DFT results

Within r2SCAN+D3(BJ), the (100) surface of Cs2SnBrI3 in Immm (8.6 Å film) is found to have a calculated min. direct gap of 1.450 eV.
Within HSEsol, a (10-10)-oriented ordered Cd0.5Hg0.5S surface in No. 166 (5.9 Å film) is found to have a calculated min. direct gap of 1.040 eV.
CsNaPH in P3m1 was studied in HISS, where its calculated min. direct gap equals 2.280 eV.
Within hybrid DFT (HSE06), a (001)-oriented TeSe surface in No. 19 (16.8 Å film) is found to have a calculated min. direct gap of 1.038 eV. Experiment gives bulk Se0.5Te0.5 (alloy, P3121) an optical gap of 0.75 eV (approximate, nominal composition, optical absorption).